Simulation summary

tetragonal TaRuPb₂O₆ [P4/mmm], +2% biaxial strain in the (110) plane / r²SCAN / volume: 13.2 Å3/atom